Computed values

crystal	space group	functional	enthalpy of formation [eV atom⁻¹]
RbLaZnTe<sub>3</sub>	C2/m, no. 12	r²SCAN	-1.35
CsCoGeO<sub>4</sub>	Pna2<sub>1</sub>, no. 33	r²SCAN+U	-1.68
Y<sub>2</sub>Cr<sub>2</sub>C<sub>3</sub>	C2/m, no. 12	r²SCAN	-0.32
Mo3SeF24	Fm-3m	r²SCAN+D3	-2.44